Simulation summary

| formula | space group | method | remark | E_mix (ref. BaMgAu2Sn and CaMgAu2Sn, both I-4m2) [meV per atom] |
|---|---|---|---|---|
| Sn2Au4Mg2CaBa | No. 21 | PBEsol+D3(BJ) | doubtful: it includes the strain energy of another functional's geometry | 7.698 |